DFT results

Ni [Fm-3m], step edge parallel to [010] between (100) terraces, unreconstructed, one layer high
functional: RPBE on rescaled PBEsol geometries
remark: not checked against measurements; not resolved from the numerical error
step-step repulsion coefficient A (in an energy per length of A/w² for terraces of width w): -12 meV Å